Computed values

HISS predicts that the (110) surface of CoAgCu4 in P4mm (5.5 Å film) has a net spin moment of 0.35 μ_B/atom.

r2SCAN+rVV10 gives the (11-20) surface plane of CuNiCo5 in R3m, rhombohedral (6.1 Å film) a net spin moment of 1.46 μ_B/atom.

PBEsol+SOC gives a (001)-oriented film of CeTeCl (about 8 Å thick) a net spin moment of 0.31 μ_B/atom.

r2SCAN meta-GGA gives Ni2Pt3Ir5 in Cm, monoclinic a net spin moment of 0.17 μ_B/atom.

r2SCAN meta-GGA predicts that the (11-20) surface plane of HfTiCrN3 in P3m1, trigonal (7.7 Å film) (remark: not the ground state) has a net spin moment of 0.52 μ_B/atom.

mBEEF predicts that the (111) surface plane of PtMn3 in Pm-3m, cubic (8.3 Å film) has a net spin moment of 2.27 μ_B/atom.

vdW-DF predicts that the (110) surface of TiFe2Rh in F-43m (4.2 Å film) (remark: doubtful) has a net spin moment of 1.07 μ_B/atom.

HSE06 hybrid DFT predicts that the (001) surface of LaFeAl4 in Pmma (6.9 Å film) has a net spin moment of 0.40 μ_B/atom.

r2SCAN meta-GGA predicts that the (11-20) surface of V2S3 in R-3c (11.2 Å film) has a net spin moment of 0.80 μ_B/atom.

DFT-LDA gives CsCl-type USb a net spin moment of 1.26 μ_B/atom.

DFT (PBEsol) gives the (010) surface plane of VTa2O6 in C2/m, monoclinic (3.7 Å film) a net spin moment of 0.33 μ_B/atom.

PBEsol+SOC gives Ni5Fe4Mn in P4/m, tetragonal a net spin moment of 1.53 μ_B/atom.